Simulation summary

Ge₅SSe₃Te in #160, +1% biaxial strain parallel to (0001) / HSE06 / theoretical direct gap E_g,dir 0.854 eV / elastic strain energy 1.426 meV/atom / half-trace of the in-plane stress tensor (compression negative) 0.971 GPa